DFT results

Formula & System & Theory & Remark & NQCC C_Q for ¹⁷O [MHz] & Electric-field-gradient (EFG) asymmetry η \\
\hline
amorphous InGaZnO4 (cooled at 270 K/ps) & O atom (bonded to 1 In, 1 Ga and 2 Zn; 3.98 Å from the defect) at interstitial H (charge -1; as a hydroxyl; nearest metals Ga at 2.6 Å, Zn at 2.6 Å, Ga at 2.7 Å, Zn at 2.7 Å and In at 3.0 Å) & r2SCAN & such values missed their lab check; a learned potential made the glass; it may ionize in a larger cell; metals trap two of the electrons, and in HSE06 such forms are almost never as stable as charge +1; includes a lasting rearrangement of the glass & -3.11 & 0.67 \\